Simulation summary

formula & case & functional & shortest Ni-Ni distance within the cluster [Å] & shortest distance to a surface C atom [Å] & net Bader charge on the cluster [e] & net Hirshfeld spin moment on the cluster [μB] & adhesion energy against the free cluster frozen in this shape (positive if bound) [eV] \\
\hline
TaC(100)-supported Ni_3 cluster (bare support) & most stable of the structures adsorbed flat & r2SCAN+rVV10 & 2.35 & 1.80 & -0.42 & 0.0 & 8.39 \\